{"formula": "TaWMo2P4", "sg": "#38", "xc": "DFT (PBEsol)", "DOS within ~0.4 eV of EF [states/eV per atom]": 0.449}
{"formula": "Heusler TiCo2Sn", "sg": "Fm-3m", "case": "(110) surface, 4.2 Å film", "xc": "r2SCAN meta-GGA", "remark": "doubtful: it includes the strain energy of another functional's geometry", "surface energy σ [J m-2]": 1.9}
{"formula": "α-HGaO2", "case": "Pb_Ga, 12.5% Pb", "xc": "DFT (PBEsol)", "lattice parameter a [Å]": 10.02, "b-axis lattice constant [Å]": 3.054, "cell length c [Å]": 4.519, "average nearest-neighbor distance at the 6-coordinate dopant site [Å]": 2.277, "ΔV_atom/V_atom [%]": 6.109}
{"formula": "Sn2Ge3Si3", "sg": "Pm", "case": "neutral Ge-on-Si antisite (next to 1 Ge and 3 Sn), 32-atom cell", "xc": "HSE06 hybrid DFT", "calculated widest band gap in the vicinity of the Fermi level [eV]": 0.216, "calculated electronic gap between occupied and empty levels [eV]": 0.216}
{"formula": "PtNiGeSi", "sg": "P4mm", "case": "(110) surface, 7.0 Å film", "xc": "DFT (PBEsol)", "mean nearest-neighbour (NN) spacing [Å]": 2.413, "height difference between the highest and lowest nuclei in the film [Å]": 4.801, "shortest nearest-neighbor distance [Å]": 2.361}
{"formula": "Hf2Sn2TeS3Se4", "case": "2D sheet", "xc": "DFT (PBEsol)", "electron affinity χ [eV]": 5.8}
{"formula": "HZO(110)", "sg": "#88", "case": "5.4 Å film", "xc": "HSE06@PBE", "ionisation energy [eV]": 6.4}
{"formula": "alpha-tungsten disilicide(110)", "case": "6.9 Å film", "xc": "DFT (PBEsol)", "electron work function [eV]": 4.4, "experiment": "WSi2 (I4/mmm): work function = 4.7 eV (approximate mid-value of reported values)"}
{"formula": "LaAlTa2O8", "sg": "#8", "xc": "DFT (PBE)", "atomic volume [Å3/atom]": 15}
{"formula": "VMo3Co4Si4", "sg": "P-43m", "xc": "DFT (PBE)", "magnetic moment per atom [Bohr magnetons per atom]": 0.2}
{"formula": "Ca2ZrTiO6", "sg": "#12", "xc": "PBE+U", "atomic volume [Å3/atom]": 13}
{"formula": "In3P2As(100)", "sg": "#44", "case": "4.2 Å film", "xc": "PBE0", "calculated Eg^dir [eV]": 3.125}
{"formula": "V2RuCoGe2(100)", "sg": "#31", "case": "9.4 Å film", "xc": "DFT-LDA", "remark": "doubtful: it includes the strain energy of another functional's geometry", "surface energy σ [J m-2]": 2.2}
{"formula": "SrAl2Si2(10-11)", "sg": "#164", "case": "13.1 Å film", "xc": "DFT (PBE)", "mean nearest-neighbour (NN) spacing [Å]": 2.621, "height difference between the highest and lowest nuclei in the film [Å]": 12.45, "shortest nearest-neighbor distance [Å]": 2.401}
{"formula": "LaFe4P12", "sg": "#204", "xc": "DFT-LDA", "remark": "doubtful", "DOS within ~0.4 eV of EF [states/eV per atom]": 0.301}
{"formula": "BaZnPF", "sg": "#129", "case": "P_Zn[0], 32-atom cell", "xc": "DFT (PBE)", "remark": "doubtful", "M_tot per cell [μB]": 0.186, "maximum local spin moment [μB]": 0.025}
{"formula": "Pt2PdNiSi4", "sg": "Pm", "xc": "r2SCAN meta-GGA", "DOS within ~0.4 eV of EF [states/eV per atom]": 0.272}
{"formula": "Ta12GaGe3", "sg": "#202", "xc": "DFT (PBE)", "remark": "doubtful", "DOS within ~0.4 eV of EF [states/eV per atom]": 0.990}
{"formula": "rhombohedral lanthanum aluminate", "sg": "#167", "case": "N_O, 16.7% N", "xc": "DFT-LDA", "lattice parameter a [Å]": 5.346, "cell length c [Å]": 13.04, "average nearest-neighbor distance at the 2-coordinate dopant site [Å]": 1.919, "ΔV_atom/V_atom [%]": 1.503}
{"formula": "CaZnO2", "sg": "#156", "case": "Zn_i[0], 36-atom cell, from the pure elements", "xc": "DFT-LDA", "remark": "doubtful: it includes the strain energy of another functional's geometry", "formation energy [eV]": 0.2}
{"formula": "ZnCdSc4O8", "sg": "R3m", "xc": "MACE-MPA-0 (machine-learned potential)", "atomic volume [Å3/atom]": 13}
{"formula": "rock-salt gadolinium nitride(001)", "case": "4.9 Å film", "xc": "DFT (PBEsol)", "mean nearest-neighbour (NN) spacing [Å]": 2.244, "height difference between the highest and lowest nuclei in the film [Å]": 2.364, "shortest nearest-neighbor distance [Å]": 2.244}
{"formula": "TaNb4N5", "sg": "#187", "case": "V_Ta[0], 40-atom cell", "xc": "r2SCAN meta-GGA", "DOS within ~0.4 eV of EF [states/eV per atom]": 0.186}
{"formula": "Hf2Se3Te", "sg": "P3m1", "xc": "PBE+D3(BJ)", "lattice parameter a [Å]": 3.672, "cell length c [Å]": 13.03}